First-principles data

formula; symmetry; case; theory; remark; result
PtAl; P2₁3; free-standing 0.46 nm diameter [110] nanowire, modeled as a periodic Al₄Pt₄ cell of 8 atoms; RPBE on rescaled r²SCAN geometries; partly reconstructed from the ideal cut; smearing-broadened DOS(EF) for an in-gap Fermi level 0.0106 states/(eV atom)
polar Pca2₁ Hf₀.₅Zr₀.₅O₂ with cation-site fractions of 12.5% Al and 12.5% Ta; -; cell and ions relaxed to zero stress, single Hf₁₂Zr₁₂Al₄Ta₄O₆₄ SQS cell, single-domain state, 1 along the long axis, 3 along P measured from the fluorite phase; r²SCAN+rVV10; not checked against measurements; "e31 -3.46 C/m2; e32 -2.05 C/m2; e15 -0.58 C/m2; e24 0.52 C/m2"
a 6-atom Cu cluster on bare ZrN(100); -; lowest form found, unreacted with the surface; r²SCAN+rVV10; this method missed its lab check; "Eb = [n E_adatom/slab − E_cluster/slab − (n − 1) E_slab]/n 0.85 eV; E_detach (one atom to an isolated adatom) 1.19 eV; formation energy per atom relative to the bulk metal 0.81 eV; average energy per atom needed to remove all atoms of the cluster from the surface to vacuum as free atoms 3.33 eV; dissociation energy into adsorbed 4-atom and 2-atom clusters 1.71 eV; dissociation energy into adsorbed 3-atom and 3-atom clusters 2.19 eV"
methylated amorphous SiO2 (a model of SiOCH), with 2.8 Si-CH3 and 1.4 OH per nm²; -; reaction CF3COOH → C2HO2F3(CH3)* (in which the surface's Si-C bond parts, with what it took from the surface in brackets), 1.45 nm² cell; r²SCAN+rVV10; "one patch of a glass that a learned potential made; the slab may have a lower form"; "dTS(O–Si) of the bond formed in the reaction 1.81 Å; C-C separation at the saddle point (bond formed in the reaction) 2.08 Å; dTS(Si–C) of the bond cleaved in the reaction 2.11 Å; lower bound for the imaginary normal-mode frequency of the first-order saddle point 505 cm⁻¹"
isolated neutral Co–Nb diatomic system; -; pair energy minus the sum of the isolated-atom energies, lowest state found; scalar-relativistic LDA; not checked against measurements; pair potential V(r) at r = 2 Å -4.937 eV
Co(CH3NC(CH3)NCH2)(Me-amd) adsorbed on Co/Si-terminated CoSi(100); -; Me-amd: N,N'-dimethylacetamidinate; rev-vdW-DF2; some starts fell apart, so it may be short-lived; "net atoms-in-molecules (AIM) charge of the adsorbate -1.75 e; work-function difference between the surface with and without the adsorbate, one adsorbate per 1.56 nm² -1.35 eV; wavenumber of the stiffest harmonic adsorbate mode 3061 cm⁻¹"
scandium trialuminide; Pm3̄m; interstitial F atom, p(F₂) = 1 bar, compound formation neglected; r2SCAN meta-GGA; "not checked against measurements; beyond the dilute limit, so only a formal value"; "log₁₀ solubility of F (F/host atomic ratio) at 100 °C 24.3; log₁₀ solubility of F (F/host atomic ratio) at 400 °C 11.9; log₁₀ solubility of F (F/host atomic ratio) at 800 °C 6.3"
the reaction SiCl2N(CH3)2* → N(CH3)2* + SiCl2* on Si-terminated TaSi2(10-12); -; -; harmonic transition-state theory on RPBE//rev-vdW-DF2; the barrier may be far too high, as the path may not begin at the reactant's lowest pose; "200 °C forward rate constant, log10(k/s⁻¹) 3.4; 300 °C forward rate constant, log10(k/s⁻¹) 5.1; 400 °C forward rate constant, log10(k/s⁻¹) 6.3; lg(k_rev/s⁻¹) at 300 °C, site-normalised, unit coverages 6.8"
a-InZnO (In:Zn = 1:2); -; "In atom (bonded to 6 O; 3.59 Å from the defect) at interstitial H (charge -1; as a hydroxyl; nearest metals In at 2.6 Å, Zn at 2.7 Å, In at 2.8 Å, Zn at 2.8 Å and Zn at 2.9 Å)"; r2SCAN meta-GGA; "such values missed their lab check, which had only other elements; a learned potential made the glass; metals trap two of the electrons, and in HSE06 such forms are almost never as stable as charge +1; includes a lasting rearrangement of the glass"; "quadrupole coupling constant C_Q of ¹¹⁵In 285 MHz; EFG asymmetry parameter η 0.31"
α-PbO2-type TiO2 with 1 Y for Ti and 1 V for Ti in 8 formula units; -; lowest arrangement found, stress-free, space group P1; r²SCAN+rVV10; "not checked against measurements; the α-PbO2-type cell is partly reconstructed; the α-PbO2-type cell's phonons weren't tested"; "average length of the bonds to titanium 1.936 Å; effective coordination number (ECoN) of Ti 5.3; average length of the bonds to vanadium 1.771 Å; effective coordination number (ECoN) of V 4.2; average length of the bonds to yttrium 2.219 Å; effective coordination number (ECoN) of Y 5.9"
amorphous HfO₂ with 6.7 OH/nm²; -; "reaction C3H9OSi* + H* → C3H10OSi at a full inhibitor layer of (diethylamino)trimethylsilane (bound by SiMe3(NEt2) + H* → SiC3H9* + C4H11N; 2.5 per nm²), in-plane cell area 1.19 nm²"; rev-vdW-DF2//r²SCAN+rVV10; "r2SCAN+rVV10 missed its lab check on layers' densities and losses; one patch of a glass that a learned potential made"; "activation barrier 1.17 eV; reaction energy excluding product desorption 1.03 eV; reaction energy including product desorption 1.83 eV; byproduct desorption energy, E_des 0.80 eV"
H interstitial at the interface of coherently strained Si₀.₅Ge₀.₅ on Si(001); -; 4.2 Å inside the Si₀.₅Ge₀.₅ from interface no. 1, bonded to 2 Si for the +1 charge state, to 1 Si for the -1 charge state; TASK; "one site in one model; one charge is only metastable; the same calculation in HSE06 missed its lab check"; ε(0/-1) − E_VBM, Si₀.₅Ge₀.₅ -0.02 eV